DFT results

[DFT-r2SCAN] AgTe₃ (Im-3m, no. 229): magnetization M = 0.00 μ_B/atom
[DFT-r2SCAN] Sc2Fe3Si (P63/mmc): magnetization M = 0.00 μ_B/atom
[DFT-r2SCAN] GeLa₂Ni₃ (P-6m2, no. 187) (remark: the magnetic order is undecided): magnetization M = 0.08 μ_B/atom
[DFT-r2SCAN] Co₄TaZr (F-43m, no. 216): magnetization M = 0.83 μ_B/atom